Simulation summary

We ran r²SCAN on W4Ge3 (P4/nmm) and found that its density is 14.81 g/cm³, its energy above competing phases is 107 meV/atom, its cohesive energy is 6.11 eV/atom and its states at Fermi level is 0.31 per eV per atom.